| compound | space group | system | method | lowest optical phonon at the zone centre (negative if imaginary) [cm⁻¹] |
|---|---|---|---|---|
| ordered InP0.4As0.6 | #8 | at 3 GPa | DFT (PBEsol) | 43.46 |